When cubic CdTe(110) on tetragonal PtS(110) is calculated with r2SCAN+rVV10 with HSE06 band edges, the VBM of CdTe relative to PtS is 0.171 eV and the CBM of CdTe relative to PtS is -0.104 eV. We ran r2SCAN+rVV10 on F-43m ZnS(110) on I-42d CuGaS2(101), fit 2 and found that its work of separation W_sep is 0.464 J m⁻², its shortest nearest-neighbor distance across the interface is 2.20 Å and its interface dipole is 0.0594 eV. When hexagonal LaZn5(11-21) grown on monoclinic ZrO2(11-1) is calculated with r2SCAN+rVV10, the shortest nearest-neighbor distance across the interface is 2.06 Å and the interface dipole is -0.00829 eV. We ran r2SCAN+rVV10 on I4/mmm WSi2(101) on F-43m AlSb(110) (remark: this method failed a lab check: work of separation) and found that its work of separation W_sep is 1.45 J m⁻².